According to ωB97M(2)//PBE0-D3(BJ), the gas-phase reaction Ag(acnac) → Ag + acnac (acnac: 4-methylamino-3-penten-2-onato) (remark: not checked against measurements) has a bond dissociation enthalpy at 298 K of 228.2 kJ/mol. According to PBEsol ΔSCF on r2SCAN+rVV10 geometries, a C atom (in C7H9Ru; bonded to H, 2 C and Ru; one of 4 alike) of the adsorbed product of the step O-H* + Ru(EtCp)(dmpd) → O-Ru(EtCp)* + Hdmpd (dmpd = 2,4-dimethylpentadienyl) on hydroxylated monoclinic HfO2(-111) surface (2.3 terminal OH/nm², 2.3 bridging OH/nm²) (coverage 0.76 per nm²) (remark: its lab check passed, but had no case like this; the product may have lower forms) has a core-level C 1s binding energy (from the vacuum level of the adsorbate-free surface, calibrated to one measured line) of 289.96 eV. According to GGA-PBEsol, the band of the symmetric Si-F stretch of F bonded to Si (one mode per cell) on amorphous SiO2 with 4.1 F atoms/nm² (1.5 nm² cell) (remark: one small patch, and a learned potential made the glass) has a mean length of the stretching bonds of 1.585 Å. At the r²SCAN level, an In atom (bonded to 5 O; 2.24 Å from the defect) at interstitial H (charge -1; as a hydroxyl; nearest metals In at 2.2 Å, In at 2.4 Å, In at 2.5 Å, In at 3.0 Å and In at 3.4 Å) in amorphous In2O3 (remark: not checked against measurements; a learned potential made the glass; it may ionize in a larger cell; metals trap two of the electrons, and in HSE06 such forms are almost never as stable as charge +1; without the cell's charged background, about 0.2 eV higher per unit of positive charge; with the core hole its sign may differ) shows an initial-state In 1s binding-energy shift (relative to its element's mean in the defect-free film) of 0.32 eV and an initial-state In 1s binding-energy shift (relative to the same atom without the defect) of 0.28 eV. According to DFT-LDA, w-AlN with 6.25% Si and 2.08% compensating vacancies on the cation sublattice ((0001) film at -3% biaxial strain, one quasi-random Al44Si3N48 cell) (remark: not checked against measurements) has a static permittivity perpendicular to c (at fixed strain) of 7.90 and a static permittivity along c (at fixed strain) of 9.21. According to HISS, interstitial O in amorphous InGaZnO4 of low density (5.53 g/cm³) (at a site where it rests at charge 0 as a peroxide ion, with O bonded to Zn at 1.89 Å, In at 2.10 Å, and O bonded to Ga at 1.88 Å, Zn at 2.13 Å) (remark: a learned potential made the glass; not checked against measurements, and a related check on crystals missed; a single hole may be bound too weakly; one site in one model; includes a lasting rearrangement of the glass) has a transition level below conduction band (0/-1) of 0.84 eV, a transition level below conduction band (-1/-2) of 1.67 eV, a transition level above valence band (0/-1) of 2.46 eV and a transition level above valence band (-1/-2) of 1.63 eV. According to r2SCAN+rVV10, the reaction [C4H12NSi]* + Mo(MeCp)(CO)2(NO) → [C4H12NSi]Mo(MeCp)(CO)(NO)* + CO (Mo(MeCp)(CO)2(NO) = dicarbonyl(methylcyclopentadienyl)(nitrosyl)molybdenum) at a full inhibitor layer of bis(dimethylamino)dimethylsilane (bound by SiMe2(NMe2)2 + H* → SiC4H12N* + C2H7N; 1.8 per nm²) on OH-terminated amorphous Al2O3 (7.2 OH nm⁻²) (1.11 nm² cell) (remark: not checked against measurements; one patch of a glass that a learned potential made; the slab has a lower form) has a reaction energy (from the separated reactants to the adsorbed products) of 0.83 eV and a reaction energy (from the separated reactants to the separated products) of 1.02 eV. According to CCSD(T)//ωB97X-D3(BJ), the electron-induced dipolar dissociation of gaseous IrF2(OH) into IrF2⁺ and OH⁻ (remark: not checked against measurements) has a thermochemical threshold energy at 0 K of 11.36 eV. According to rev-vdW-DF2//r2SCAN+rVV10, the reaction N-H* + HfCl4 → N-HfCl3* + HCl at a full inhibitor layer of butyltrihydroxysilane (bound by Si(nBu)(OH)3 + NH2* → SiC4H11O3* + NH3; 3.4 per nm²) on amorphous Si3N4 with 4.3 NH2 and 4.3 NH per nm² (1.16 nm² cell) (remark: not checked against measurements; an unconfirmed saddle; its edge-sharing tetrahedra may be unusually reactive; one patch of a glass that a learned potential made; the slab has a lower form) has a transition-state energy (relative to the separated reactants) of 1.57 eV, an activation barrier (from the adsorbed state) of 2.29 eV and a shift of the transition-state energy by the inhibitor (inhibited less uninhibited surface, each at its best site) of 2.64 eV. At the B3LYP-D4/C-PCM level, the first intermediate in the aqueous cleavage of the Si-H bond of SiF3-H by HF2⁻ (3 further explicit waters, etchant at 1 mol/L, associative path; at this point: adduct) shows a Si-H distance (bond to the leaving group) of 1.471 Å. At the ωB97M(2)//ωB97M-V level, the gas-phase reaction AlH2(hfac) → Al(hfac) + H2 (hfac: hexafluoroacetylacetonate) (remark: the same calculation in ωB97M-V missed its lab check on main-group barriers; the program warned about an electronic state) shows an activation enthalpy at 298 K (one step) of 332.7 kJ/mol. According to a mean-field microkinetic model on r2SCAN+rVV10//rev-vdW-DF2 (worse than guessing on published processes), thermal ALD of Ru on Ru(0001) from Ru(cymene)(tmm), then H2 (doses: 10 Pa for 2 s then 100 Pa for 10 s, with 5 s purges, cymene: p-cymene, tmm: trimethylenemethane) (remark: this model missed its lab check; the model has no sink for the precursor's carbon, so any that stays limits growth; no growth of Ru, with solid C favoured; that may be false, as this functional puts deposition too far uphill) has a net Ru growth per cycle (100 °C) of 0.059 atoms/nm². According to r²SCAN, an In atom (bonded to 6 O; 3.88 Å from the defect) at an O vacancy (charge +2; the missing O was bonded to 2 In and 1 Zn; nearest metals Zn at 2.2 Å, In at 2.3 Å, In at 2.7 Å, Zn at 3.2 Å and In at 3.3 Å) in amorphous In-Ga-Zn oxide (In:Ga:Zn = 5:1:3) (remark: such values missed their lab check, which had only other elements; a learned potential made the glass) has a quadrupole coupling C_Q of ¹¹⁵In of 222 MHz and a field-gradient asymmetry η of 0.56. At the r2SCAN+rVV10 level, a single Mo adatom on Ta(110) with In in a quarter of its top layer (remark: the added element's arrangement is assumed) shows a distance to the nearest Ta atom (at the easiest hop's saddle) of 2.40 Å, a height above the clean surface's outermost atom (at the easiest hop's saddle) of 1.66 Å, a Bader charge (at the easiest hop's saddle) of -0.09 e and a magnitude of its Hirshfeld spin moment (at the easiest hop's saddle) of 3.05 μB. According to rev-vdW-DF2, C2H6 adsorbed on the Ir (111) facet (remark: this method missed its lab check on binding energies) has a harmonic free energy of adsorption at 10 Pa (200 °C) of 0.70 eV, a harmonic free energy of adsorption at 10 Pa (300 °C) of 0.89 eV and a harmonic free energy of adsorption at 10 Pa (400 °C) of 1.08 eV. At the B2GP-PLYP-D3(BJ)//ωB97X-D3(BJ) level, the gas-phase dissociative ionization e⁻ + HfCl2(OtBu) → HfCl(OtBu)⁺ + Cl + 2 e⁻ (remark: not checked against measurements) shows a thermochemical threshold energy at 0 K of 11.71 eV.